DFT results

According to r2SCAN ΔSCF, an O atom (bonded to 2 Si at 1.62 to 1.64 Å with an angle of 132°; 3.7 Å into the amorphous SiO2 from the electrode's outer plane) in a stack of pair of Pt(111) electrodes separated by amorphous SiO₂ (remark: atoms' shifts narrowly missed their lab check; one small model of the interface; the stack has a lower, rebuilt form; the shift's zero is unsure by a few tenths of an eV) has an O 1s CLS vs. mean BE in a-SiO₂ at 3–5.5 Å from the metal of -0.41 eV.
According to r2SCAN+rVV10, the reaction Si-OH + NH3 → Si-NH2 + H2O of one molecule with one Si-OH bond in OH-containing amorphous SiO₂ (OH/Si molar ratio 1/6, cell composition Si₃₆O₇₅H₆) (at one 1.61 Å bond selected for a low transition-state energy, attacked Si coordinated by 4 O, leaving O by 1 H and 1 Si, Si–O–H angle 125°) (remark: this method missed its lab check on reaction energies; the glass is a bond-switching model) has a reaction free energy ΔG (T = 25 °C, p = 1 bar for each gas, byproduct desorbed into the gas) of 0.52 eV, a reaction free energy ΔG (T = 400 °C, p = 1 bar for each gas, byproduct desorbed into the gas) of 0.47 eV and a reaction free energy ΔG (T = 900 °C, p = 1 bar for each gas, byproduct desorbed into the gas) of 0.38 eV.
At the LAK on r2SCAN geometries level, a Ga atom (bonded to 4 O; 3.38 Å from the defect) at an O vacancy holding one H (charge -1; as H on metal; the missing O was bonded to 1 In and 2 Ga; nearest metals Ga at 1.7 Å, Ga at 1.8 Å, In at 2.5 Å, Ga at 3.4 Å and Zn at 3.4 Å) in melt-quenched amorphous InGaZnO₄ (quench rate 270 K/ps) (remark: such values missed their lab check; a learned potential made the glass; metals trap two of the electrons, and in HSE06 such forms are almost never as stable as charge +1; includes a lasting rearrangement of the glass) shows a ⁷¹Ga QCC (C_Q) of 12.8 MHz.
At the DFT (r2SCAN) level, an O atom (bonded to 3 Ga and 1 Zn; 3.50 Å from the defect) at interstitial H (charge +1; as a hydroxyl; nearest metals Zn at 2.4 Å, Ga at 2.6 Å, Ga at 2.6 Å, Zn at 2.8 Å and Zn at 2.8 Å) in a-Ga-Zn-O (cation ratio Ga:Zn = 5:1) (remark: such values missed their lab check; a learned potential made the glass) shows a NQCC C_Q for ¹⁷O of 2.37 MHz and an asymmetry parameter η of the electric field gradient tensor of 0.42.
According to r2SCAN+rVV10, the reaction P=O + HF → P(F)-OH of one molecule with one P=O bond in borophosphosilicate glass with three B and two P to 14 Si (modelled as Si28B6P4O75) (at one 1.45 Å bond picked as typical, with the attacked P bonded to O at 1.45, O at 1.57, O at 1.57 and O at 1.58 Å, and the double bond's O to P at 1.45 Å, the 2nd of 2 such, before the molecule comes) (remark: the glass is a bond-switching model) has a Bader atomic charge Q of the attacked phosphorus centre of 3.75 e and a Bader atomic charge of O in the double bond of -1.46 e.
At the r2SCAN+rVV10 level, the reaction Hf-O + HCl → Hf-Cl + H-O of one molecule with one Hf-O bond in HfO₂ in non-crystalline form (one representative scissile bond (2.12 Å), attacked Hf centre bound to 6 O, leaving-group O bound to 4 Hf at 89°, 102° and 137° to the scissile bond) (remark: this method missed its lab check on reaction energies; a learned potential made the glass; other bonds change too; the search is unsure in glasses with a metal; the molecule falls apart with no barrier) shows a reaction energy ΔE referenced to the isolated molecule and the bare glass, negative if favorable of 1.61 eV.
According to r2SCAN molecular dynamics, one impact of a neutral 14.3 eV Xe atom on clean Pt(111) surface (target at 0 K, bombarded at 45° to the normal, line of incidence 1.37 and 0.74 Å from two Pt atoms in the top surface plane, depth zero at the highest host atom, negative on the vacuum side) (remark: one trajectory, not a mean) has an E_kin of the slab at 1.3 fs of 0.00 eV, an E_kin of the slab at 16.5 fs of 0.00 eV, an E_kin of the slab at 30.6 fs of 0.00 eV, an E_kin of the slab at 44.8 fs of 0.00 eV, an E_kin of the slab at 59 fs of 0.00 eV and an E_kin of the slab at 73.7 fs of 0.13 eV.
According to optB88-vdW//rev-vdW-DF2, the reaction SiCl2OC(CH3)(CHC(CH3)(O))* → acac* + SiCl2* on Si-terminated NiSi2(111) (acac: acetylacetonate) (remark: the same calculation in rev-vdW-DF2 missed its lab check) has a forward activation barrier from the adsorbed reactant of 1.58 eV.
At the PBEsol + dilute-defect thermodynamics level, a ruthenium antisite on the silicon site (RuSi) in Ru₂Si in Pnma (remark: not checked against measurements) shows an effective defect formation energy in the stoichiometric compound at low temperature of 1.02 eV.
According to LAK on r2SCAN geometries, a Zn atom (neighbours O at 1.94, 1.95 and 2.00 Å; nearest metal Ga at 2.94 Å; 2.58 Å from the defect) at an O vacancy (charge +1; the missing O was bonded to 2 Ga and 2 Zn; nearest metals Ga at 2.2 Å, Ga at 2.3 Å, Zn at 2.4 Å, Zn at 2.6 Å and Ga at 3.5 Å) in a-Ga-Zn-O (cation ratio Ga:Zn = 2:1) (remark: not checked against measurements; a learned potential made the glass; the isotropic part lacks core polarization; this form is never the stable one in HSE06) has a Fermi contact term a_iso for ⁶⁷Zn of 68.4 MHz, a principal value of A(⁶⁷Zn) with the smallest magnitude of 61.0 MHz, a zinc-67 principal hyperfine parameter A of intermediate magnitude of 63.4 MHz and a ⁶⁷Zn hyperfine tensor eigenvalue of greatest magnitude of 80.7 MHz.
At the r2SCAN-D4//PBE0-D3(BJ) level, the gas-phase reaction TiF4 + H2S → TiF3(SH) + HF (remark: not checked against measurements) shows a ΔH(298 K) of reaction of 85.8 kJ/mol.
At the CCSD(T)//ωB97X-D3(BJ) level, the gas-phase dissociative electron attachment e⁻ + CCl2Br2 → CCl2Br⁻ + Br (remark: not checked against measurements) shows a thermochemical onset at 0 K of 0.07 eV.
According to PBE0-D3(BJ)//ωB97X-D3(BJ), dissociative electron ionization of gaseous Sr(allyl) to the allyl cation, a neutral strontium atom and 2 electrons (remark: not checked against measurements) has a thermochemical onset at 0 K of 9.82 eV.
According to DFT (PBEsol), a titanium atom occupying a nickel lattice site (TiNi) in Ni₂Si in Pnma (Ni site, Wyckoff 4c, nearest neighbor Si, d_NN = 2.29 Å) (remark: not checked against measurements) has a relative formation energy of Ti (most stable site = 0) under extreme Ni-rich conditions, at which a native defect forms at no energy cost of 1.87 eV, a relative formation energy of Ti (most stable site = 0) under extreme Si-rich conditions, at which a native defect forms at no energy cost of 0.47 eV and a formation energy relative to the most stable Ti site, at the midpoint of the chemical potential range of 0.47 eV.
According to optB88-vdW on rev-vdW-DF2 geometries, an ordered monolayer of the amine C18H39N (R-NH2 → RNH2*, R = octadecyl) on bare Cu(111) surface (packing density 4.55 molecules/nm², 1 per supercell) (remark: not checked against measurements; noisy by about 0.05 eV) has a bare-surface work function Φ_0 of 5.08 eV.
According to DFT (r2SCAN), C on Al's site next to interstitial O in alpha-Al2O3 in R-3c (charge +1, C1 symmetry, local vibrational mode: the 3rd highest of 4) (remark: its lab check passed, but had no case like this) has a harmonic wavenumber of 1058 cm⁻¹, a harmonic vibrational wavenumber after ¹²C → ¹³C isotopic substitution of the defect's C of 1030 cm⁻¹, a harmonic wavenumber after ¹⁶O → ¹⁸O isotopic substitution of the defect's oxygen of 1056 cm⁻¹ and a harmonic vibrational frequency with ¹⁸O substituted for ¹⁶O at an O site 1.38 Å from the defect C atom of 1052 cm⁻¹.
At the hybrid DFT (HSE06) level, a carbon atom occupying an oxygen lattice site (CO) in monoclinic Ga₂O₃ (3-fold Ga-coordinated O site, mean distance 1.87 Å, total magnetic moment 1 μB for q = +1 and 0 μB for q = 0) (remark: one charge is never the lowest (negative U); such barriers missed their lab check, and real ones can be far lower) shows a classical barrier for electron capture at charge state +1 (configuration-coordinate diagram) of 0.11 eV and a Marcus activation energy for electron capture by the defect in charge state +1 of 0.16 eV.
According to r2SCAN on HSE06 geometries, a zinc atom occupying a gallium lattice site (ZnGa) in GaN (charge 0, spin 1/2, about Cs symmetry, nucleus: Ga with 4 N at 1.93 to 1.95 Å, 1.95 Å from the atom with the most spin) has a ⁶⁹Ga nuclear quadrupole coupling eQV_zz/h of 4.90 MHz and a Voronoi spin population of the atom of -0.003 electrons.
According to transition-state theory on optB88-vdW//r2SCAN+rVV10, the reaction NH2* + phenol → OPh* + NH3 on a-Si₃N₄ with 4.3 NH₂/nm² and 4.3 NH/nm² (in-plane cell area 1.16 nm², pressure of the gas 10 Pa) (remark: r2SCAN+rVV10 missed its lab check on sticking probabilities; its edge-sharing tetrahedra may be unusually reactive; one patch of a glass that a learned potential made; the slab has a lower form; with estimated vibrations) has a log10 of the site-normalized net reaction rate in s⁻¹ at 150 °C, with competing channels neglected of -2.2, a log10 of the site-normalized net reaction rate in s⁻¹ at 250 °C, with competing channels neglected of -1.9, a log10 of the site-normalized net reaction rate in s⁻¹ at 350 °C, with competing channels neglected of -1.8 and a log10 of the site-normalized net reaction rate in s⁻¹ at 450 °C, with competing channels neglected of -1.7.
According to r2SCAN ΔSCF on r2SCAN+rVV10 geometries, a C atom (bonded to 2 H, C and N; one of 2 alike) of intact adsorbed trimethyl(pyrrolidino)silane on dried amorphous SiO2, with strained, exposed Si and 1.4 free OH per nm² (coverage 0.69 per nm²) (remark: not checked against measurements; one small patch, and a learned potential made the glass; the surface is metastable, as it has a lower form) has a core-level C 1s binding-energy shift (relative to C bonded to 2 H, N and C in gaseous SiMe3(NC4H8)) of 0.79 eV, an initial-state part of the C 1s shift (relative to C bonded to 2 H, N and C in gaseous SiMe3(NC4H8)) of 1.62 eV and a final-state (screening) part of the C 1s shift (relative to C bonded to 2 H, N and C in gaseous SiMe3(NC4H8)) of -0.83 eV.
At the RPBE//rev-vdW-DF2 level, the dissociation of adsorbed N₂H₄ into 2 adsorbed NH₂ on Mo(110) with 12.5 preadsorbed NH per nm² (1.12 nm² surface supercell) (remark: not checked against measurements) shows a reaction energy for separately adsorbed reactants and products of -2.04 eV.
At the rev-vdW-DF2 on r2SCAN+rVV10 geometries level, Au adatom on free-standing 1L 1H-WSe₂ with a V_W + 3V_Se defect complex of adjacent sites, cut from the upper face (remark: not checked against measurements; leaving the opening costs more) shows an activation energy for passing through the sheet from above, starting from the landing site of 0.25 eV, a ΔE‡ for upward passage through the sheet, relative to the landing site on the lower face of 0.12 eV and a through-sheet diffusion barrier from the deepest site of 0.32 eV.
According to PBEsol on HSE06 geometries, interstitial O (charge -2; 4.1 Å into the amorphous SiO2 from the interface; nearest its centre are O at 0.0 Å, Si at 1.6 Å and Si at 1.7 Å) in a stack of o-phase HfO₂(100) on an amorphous SiO₂ layer (remark: atoms' shifts narrowly missed their lab check; one small model of the interface; atoms move off their sites) has a defect-induced chemical shift of the oxygen 1s binding energy (initial state, one atom, 3rd highest value among 3 environments at 2.8 Å from the defect centre) of -2.01 eV, an initial-state O 1s core-electron binding energy shift (ΔCEBE) induced by the defect on one atom lying 2.8 Å from its centre, the 2nd of 3 classes at that radius from highest to lowest value of -1.52 eV, an initial-state O 1s BE shift due to the defect for the atom with the highest of 3 distinct values 2.8 Å from its center of -0.58 eV, an initial-state Si 2p binding energy shift due to the defect, for a single atom 3.2 Å from the defect centre of -1.52 eV, an initial-state O 1s binding energy shift due to the defect, for a single atom 3.5 Å from the defect centre of -0.51 eV and an initial-state Si 2p binding energy shift due to the defect, for a single atom 3.7 Å from the defect centre of -0.98 eV.
At the HSE06 on r2SCAN geometries level, an In atom (bonded to 6 O; 2.42 Å from the defect) at an O vacancy holding two H (charge 0; as two H on metals; the missing O was bonded to 2 In, 1 Ga and 1 Zn; nearest metals In at 1.8 Å, Ga at 2.1 Å, Zn at 2.4 Å, In at 2.4 Å and In at 3.4 Å) in amorphous In-Ga-Zn oxide (In:Ga:Zn = 2:3:1) (remark: such values missed their lab check, which had only other elements; a learned potential made the glass) shows a nuclear quadrupole interaction constant C_Q(¹¹⁵In) of -302 MHz.
At the ωB97M-V//ωB97X-D3(BJ) level, gaseous MnCl (name: manganese monochloride) (remark: the quintet is spin-contaminated, so the true gap may differ much) shows an E_el(quintet) − E_el(septet) of 0.21 eV.
According to r2SCAN+rVV10 with HSE06 band edges, a ruthenium atom occupying a molybdenum lattice site (RuMo) in hexagonal MoTe₂ (remark: a lower state may be missing) has a minimum stable charge q_min of -1 e.
According to harmonic transition-state theory on RPBE//rev-vdW-DF2, NiF* -> Ni* + F* on Ni/Si-terminated NiSi (111) (remark: no saddle was found on the path) has a log10 of the reverse reaction rate per site in s⁻¹ at unit coverages and 300 °C of 4.5.
At the ωB97M-V/SMD//B3LYP-D4 level, the second transition state in the aqueous cleavage of the Si-O bond of Si(OSiH3)2(CH3)-OSiH3 (a cluster model of a low-k organosilicate) by F⁻ (3 further explicit waters, etchant at 1 mol/L, associative path; at this point: Si-O breaks) shows a Wiberg bond order between the central Si and the leaving O of 0.18, an IAO partial charge of the central Si of 1.84 e and a charge of the departing O atom in the intrinsic atomic orbital basis of -1.03 e.
At the r2SCAN+rVV10 level, a shorted MIM capacitor with W(110) electrodes and a tetragonal (P42/nmc) ZrO₂(100) dielectric (8 cation planes thick, clamped to the polar phase's lattice, pseudocubic indices, fourfold axis in the plane along the polar phase's long axis, bcc W strained to fit the film, abrupt single-domain model, at the narrower of its two interfaces) (remark: not checked against measurements) shows an area-normalised count of contacts from film oxygen to electrode tungsten of 17.5 per nm², a d_min(O_film–W_electrode) of 2.07 Å, an average O–W contact length (O in the film, W in the electrode) of 2.18 Å, an area-normalised count of contacts from film zirconium to electrode tungsten of 30.0 per nm², a d_min(Zr_film–W_electrode) of 2.89 Å and an average Zr–W contact length (Zr in the film, W in the electrode) of 3.37 Å.
According to harmonic transition-state theory on optB88-vdW//rev-vdW-DF2, the dissociation of adsorbed Al(CH₃CH(CH₂)CH₃)(CH₂CHCH₂) into adsorbed Al(CH₂CHCH₂) and adsorbed CH₃CH(CH₂)CH₃ on Al/Ni-terminated NiAl(110) (remark: the same calculation in rev-vdW-DF2 missed its lab check on barriers) has a log10 of the forward rate constant in s⁻¹ at 200 °C of 5.6, a log10 of the forward rate constant in s⁻¹ at 300 °C of 6.8, a log10 of the forward rate constant in s⁻¹ at 400 °C of 7.7 and a log10 of the reverse reaction rate per site in s⁻¹ at unit coverages and 300 °C of 11.4.
According to r2SCAN-D4//ωB97X-D3(BJ), the gas-phase dissociation HfF2(NH2) → HfF2 + NH2 (remark: not checked against measurements; the spin-orbit correction may lower a closed shell slightly too much) has a BDE(0 K) of 4.55 eV.
According to rev-vdW-DF2//r2SCAN+rVV10, MoO2Cl2 adsorbed on Si(110), with one H on each top Si atom (coverage 0.80 per nm², intact) (remark: not checked against measurements; at best metastable, as a reacted form is lower in r2SCAN+rVV10) has an adsorption energy E_ads (negative = exothermic) of -0.32 eV.